First-principles data

Q: What does hybrid DFT (HSE06) give for Zn₃InAl₅Se₁₂ (space group No. 5)?
A: The calculated minimum direct band gap is 2.53 eV and the calculated band-gap energy (incl. SOC) is 2.45 eV.

Q: What does hybrid DFT (HSE06) give for Cd2TeSe (space group R3m)?
A: The calculated minimum direct band gap is 1.06 eV and the calculated band-gap energy (incl. SOC) is 0.77 eV.

Task: estimate the hybrid DFT (HSE06) result for BaRu(SO4)2 (space group P-3).
Answer: calculated minimum direct band gap 4.08 eV and theoretical density 4.40 g/cc

Task: estimate the hybrid DFT (HSE06) result for La₂Zr₂O₇ (space group No. 227).
Answer: calculated minimum direct band gap 5.65 eV, theoretical density 6.06 g/cc and energy relative to the most stable decomposition products -54 meV atom⁻¹
When it is measured, the density is 6.0941 g/cm³ (pyrochlore, ceramic, theoretical density from XRD cell, X-ray lattice parameter).

Task: estimate the hybrid DFT (HSE06) result for Ba₂SrO₃ (space group No. 62).
Answer: calculated minimum direct band gap 3.65 eV, calculated band-gap energy (incl. SOC) 3.61 eV, theoretical density 5.74 g/cc and energy relative to the most stable decomposition products 20 meV atom⁻¹

Task: estimate the hybrid DFT (HSE06) result for AcInO₃ (space group No. 161).
Answer: calculated minimum direct band gap 3.97 eV and calculated band-gap energy (incl. SOC) 3.95 eV

Task: estimate the hybrid DFT (HSE06) result for Ba₃W₂O₉ (space group No. 167).
Answer: calculated minimum direct band gap 5.18 eV, calculated band-gap energy (incl. SOC) 5.09 eV, theoretical density 7.31 g/cc and energy relative to the most stable decomposition products 11 meV atom⁻¹

Task: estimate the hybrid DFT (HSE06) result for Cs₂CaH₄ (space group No. 139).
Answer: calculated minimum direct band gap 4.08 eV

Task: estimate the hybrid DFT (HSE06) result for BaInI₃ (space group No. 62).
Answer: calculated minimum direct band gap 3.02 eV

Q: What does hybrid DFT (HSE06) give for ZnSCl₂ (space group No. 146)?
A: The calculated minimum direct band gap is 3.80 eV.

Q: What does hybrid DFT (HSE06) give for AlPS₄ (space group No. 112)?
A: The calculated minimum direct band gap is 4.11 eV.

Task: estimate the hybrid DFT (HSE06) result for La3ZnGaSeS6 (space group P63).
Answer: calculated minimum direct band gap 3.24 eV and calculated band-gap energy (incl. SOC) 2.92 eV

Task: estimate the hybrid DFT (HSE06) result for LiCd₂Zn₂AlS₆ (space group No. 1).
Answer: calculated minimum direct band gap 3.42 eV

Task: estimate the hybrid DFT (HSE06) result for Na3Li(C2O4)2 (space group P1).
Answer: calculated minimum direct band gap 5.09 eV

Q: What does hybrid DFT (HSE06) give for YAlTe3 (space group Cmc21)?
A: The calculated minimum direct band gap is 1.60 eV and the calculated band-gap energy (incl. SOC) is 1.36 eV.

Q: What does HSEsol give for La₃AgO₆ (space group No. 10)?
A: The calculated minimum direct band gap is 2.78 eV, the calculated band-gap energy (incl. SOC) is 2.63 eV, the theoretical density is 6.89 g/cc and the energy relative to the most stable decomposition products is 19 meV atom⁻¹.

Q: What does hybrid DFT (HSE06) give for Ti₂GeO₆ (space group No. 72)?
A: The calculated minimum direct band gap is 5.67 eV and the calculated band-gap energy (incl. SOC) is 5.67 eV.

Task: estimate the HSEsol result for HfZr₃Sn₄O₁₂ (space group No. 1).
Answer: calculated minimum direct band gap 2.81 eV, theoretical density 6.79 g/cc and energy relative to the most stable decomposition products 48 meV atom⁻¹

Q: What does hybrid DFT (HSE06) give for Mg₃ZnBe₄Te₈ (space group No. 1)?
A: The calculated minimum direct band gap is 2.95 eV.

Task: estimate the hybrid DFT (HSE06) result for CuMg₂InTe₄ (space group No. 82).
Answer: calculated minimum direct band gap 1.88 eV and calculated band-gap energy (incl. SOC) 1.64 eV

Task: estimate the DFT (r2SCAN) result for Na₂ZnO₂ (space group No. 14).
Answer: calculated minimum direct band gap 2.05 eV

Task: estimate the hybrid DFT (HSE06) result for MnSc2Mo2O12 (space group Pbcn).
Answer: calculated minimum direct band gap 1.90 eV

Q: What does hybrid DFT (HSE06) give for CdIn₃GeN₅ (space group No. 20)?
A: The calculated minimum direct band gap is 0.90 eV and the calculated band-gap energy (incl. SOC) is 0.87 eV.

Task: estimate the hybrid DFT (HSE06) result for Ta4BSe8 (space group R3m).
Answer: calculated minimum direct band gap 0.30 eV